r2SCAN meta-GGA run on Cu3SbS4 [P-43m], Zn substituting for Cu, 1 in 12 finished: substitution energy = -0.72 eV
r²SCAN+D3(BJ)-ATM run on RbSr2BiO5 [Immm, #71], F incorporated on the O sublattice (F_{O}) (6-fold site), 1 out of 20 (remark: doubtful: it includes the strain energy of another functional's geometry) finished: substitution energy = -0.60 eV
rVV10 run on Mo3S3Se2Te [P3m1, #156], Sb incorporated on the Te sublattice (Sb_{Te}), 1 out of 4 finished: substitution energy = 0.75 eV
PET-OMat-S (machine-learned potential) run on Hf3Zr2SSe9 [P3m1, #156], Bi incorporated on the Se sublattice (Bi_{Se}) (site 1 of 9), 1 out of 36 (remark: doubtful: it includes the strain energy of another functional's geometry) finished: substitution energy = 2.54 eV
r2SCAN meta-GGA run on BNbO4 [F-43m, #216], F incorporated on the O sublattice (F_{O}), 1 out of 16 finished: substitution energy = 1.49 eV
rev-vdW-DF2 run on La2Pt4CuSi3 [C222, #21], In incorporated on the Si sublattice (In_{Si}) (5-fold site), 1 out of 9 (remark: doubtful: it includes the strain energy of another functional's geometry) finished: substitution energy = 0.80 eV
r2SCAN meta-GGA run on ZrPtGa [P-62c, #190], Y incorporated on the Zr sublattice (Y_{Zr}), 1 out of 12 finished: substitution energy = -0.14 eV
optPBE-vdW run on Au4Ga3Sb3 [P3m1, #156], In incorporated on the Au sublattice (In_{Au}) (site 3 of 4), 1 out of 12 (remark: doubtful: it includes the strain energy of another functional's geometry) finished: substitution energy = 0.74 eV
mBEEF run on zircon-type lanthanum vanadate, Au incorporated on the vanadium sublattice (Au_{V}), 1 out of 6 (remark: doubtful: it includes the strain energy of another functional's geometry) finished: substitution energy = 12.11 eV
DFT (PBEsol) run on HgMgSeTe [R3m], Cu substituting for Hg, 1 in 7 finished: substitution energy = 0.85 eV
vdW-DF run on HfZr2S6 [R-3, #148], Ta incorporated on the Hf sublattice (Ta_{Hf}), 1 out of 4 (remark: doubtful: it includes the strain energy of another functional's geometry) finished: substitution energy = 2.20 eV
r²SCAN+D3(BJ) run on tellurium trioxide, N incorporated on the O sublattice (N_{O}) in a sheet, 1 out of 24 finished: substitution energy = 4.50 eV
rev-vdW-DF2 run on Hf4SiN2 [Cmcm], Ge substituting for Si, 1 in 4 (remark: doubtful: it includes the strain energy of another functional's geometry) finished: substitution energy = 0.41 eV
GAM run on In2Al4AsSb5 [P1, #1], Zn incorporated on the In sublattice (Zn_{In}) (next to 1 As and 3 Sb), 1 out of 4 (remark: doubtful: it includes the strain energy of another functional's geometry) finished: substitution energy = 0.43 eV
HSE06 hybrid DFT run on Au2PdSn [I-4m2, #119], Ag incorporated on the Pd sublattice (Ag_{Pd}), 1 out of 8 finished: substitution energy = 0.84 eV
r2SCAN meta-GGA run on Ba2AgO6I [R-3, #148], Te incorporated on the I sublattice (Te_{I}), 1 out of 4 finished: substitution energy = -1.99 eV
mBEEF run on Ir2Cu3Al5 [C2/m, #12], Ag incorporated on the Cu sublattice (Ag_{Cu}) (10-fold site), 1 out of 12 (remark: doubtful: it includes the strain energy of another functional's geometry) finished: substitution energy = 0.52 eV
r2SCAN meta-GGA run on In7P6As [Imm2], Si substituting for In (site 3 of 4), 1 in 14 (remark: doubtful) finished: substitution energy = 1.41 eV
r2SCAN meta-GGA run on MnGa [R-3m, #166], Ti incorporated on the Mn sublattice (Ti_{Mn}) (site 1 of 3), 1 out of 13 (remark: doubtful) finished: substitution energy = -0.53 eV
DFT (PBEsol) run on BaIr2Ga9 [P6/mmm, #191], Ru incorporated on the Ir sublattice (Ru_{Ir}), 1 out of 4 finished: substitution energy = 0.10 eV
HSE06 hybrid DFT run on Cs2Ni3S4 [P63/mmc, #194], Br incorporated on the S sublattice (Br_{S}) (site 1 of 2), 1 out of 16 (remark: doubtful: it includes the strain energy of another functional's geometry) finished: substitution energy = 1.02 eV
rSCAN run on HfSSe [P-1, #2], Cl incorporated on the S sublattice (Cl_{S}), 1 out of 12 (remark: doubtful: it includes the strain energy of another functional's geometry) finished: substitution energy = -0.05 eV
SOGGA run on Hf2Ni9As [P4/mmm, #123], P incorporated on the As sublattice (P_{As}), 1 out of 4 (remark: doubtful: it includes the strain energy of another functional's geometry) finished: substitution energy = -0.42 eV
r2SCAN meta-GGA run on rock salt zinc oxide, Pt incorporated on the Zn sublattice (Pt_{Zn}), 1 out of 27 finished: substitution energy = 4.21 eV